According to PET-OMat-S (machine-learned potential), CoAgSn2 (space group P-3m1) has a compression modulus of 77 GPa.
According to AM05, SbNO (space group Cc) (remark: doubtful: it relaxed to a cell whose proportions differ from the given one's by over 8%) has a compression modulus of 21 GPa.